Computed values

Q: What does HSE06 hybrid DFT give for the point defect Ge_La in A-lanthanum sesquioxide (charge 0, spin 1/2, about C3v symmetry, nucleus: La with 7 O at 2.36 to 2.76 Å, 3.91 Å from the atom with the most spin, mean of 6 alike) (remark: this charge is never the stable one; the isotropic part lacks core polarization)?
A: The principal ¹³⁹La hyperfine value (smallest in size) is 6.89 MHz, the principal ¹³⁹La hyperfine value (middle in size) is 7.10 MHz and the principal ¹³⁹La hyperfine value (largest in size) is 10.6 MHz.